Simulation summary

r2SCAN run on Sc2Ni2Cd3 in Cmmm finished: λep⟨(ħω)²⟩ in r²SCAN, including any correction for spin–orbit coupling = 107 meV², ω_log (r2SCAN, with any SOC correction) = 12.1 meV, superconducting thermodynamic critical field Bc at T = 0 K = 0 mT
r²SCAN with independent particles and HSE06's gap, where absorption reaches 1 per μm run on Y4O4S3 in Amm2 (remark: 0.66 eV above the gap) finished: photon energy at α = 1 × 10⁴ cm⁻¹ = 3.79 eV